formula & system & functional & remark & ΔE$_B$(O 1s) relative to the same atom in the defect-free system [eV] \\
\hline
a-Al$_2$O$_3$/β-Ga$_2$O$_3$($\bar{2}$01) & O atom (bonded to 3 Al at 1.77 to 1.83 Å; 3.6 Å from the defect's centre; 1.0 Å into the amorphous Al2O3 from the interface) at interstitial H (charge -1; 1.1 Å into the amorphous Al2O3 from the interface) in a stack & HSE06 ΔSCF & atoms' shifts narrowly missed their lab check; one small model of the interface; the glass has partly ordered & -0.24 \\